{"compound": "CoNi4", "space_group": "I4/m", "system": "(110) surface, 3.9 Å film", "method": "HSE06", "work function [eV]": 4.0}
{"compound": "Rh5Zn", "system": "slab model of the (101) surface, ~10 Å slab cut parallel to {331} of the cubic parent structure, with Co occupying the outermost Rh sites", "method": "LDA", "mean density of states in a window of roughly ±0.2 eV centred on EF [states/eV per atom]": 1.445, "spin polarisation near the Fermi level [%]": -14.41, "maximum site-projected spin moment [Bohr magnetons]": 1.848}